Calculated properties

cubic PTO (Pm-3m, no. 221) | DFT-HSE06 | calculated band gap: 2.72 eV
Ti4Ga5 (I4/mmm, no. 139) | DFT-r2SCAN | calculated band gap: 0.00 eV
Ba2CaAs2 (Ibam, no. 72) | r2SCAN+rVV10 | calculated band gap: 0.82 eV
La3InSe6 (Cmc21, no. 36) | DD-r2SCANH with spin-orbit coupling | calculated band gap: 2.83 eV
Ca2TeCl2 (R-3m) | HSE06+D3 | calculated band gap: 3.26 eV
Sr3AsP2 (P-62m, no. 189) | DD-r2SCANH with spin-orbit coupling | calculated band gap: 1.34 eV
ThGeO4 (I41/amd) | HSE06 with spin-orbit coupling | calculated band gap: 5.73 eV
Ba3Ga2As4 (Pnma, no. 62), start: r²SCAN | GW (G0W0@r2SCAN) | calculated band gap: 1.35 eV
Ag2Al2SeS3 (C2, no. 5) | B3LYP | calculated band gap: 3.12 eV
NbO(AsO4) (Cc) | DD-r2SCANH with spin-orbit coupling | calculated band gap: 6.21 eV
Ba3BiRuIrO9 (Cc) | DFT-HSE06 | calculated band gap: 1.51 eV
Zr3SnO8 (P1) | DD-r2SCANH with spin-orbit coupling | calculated band gap: 5.95 eV
Cs3Bi7Se12 (Cm, no. 8) | DFT-HSE06 | calculated band gap: 1.16 eV
Cu3In2AlSe6 (C2, no. 5) | DFT-HSE06 | calculated band gap: 1.24 eV
Sr3Al2As4 (C2/c, no. 15) | DD-r2SCANH with spin-orbit coupling | calculated band gap: 2.04 eV
Mg3GeN3 (R-3, no. 148) | G0W0 with spin-orbit coupling | calculated band gap: 3.47 eV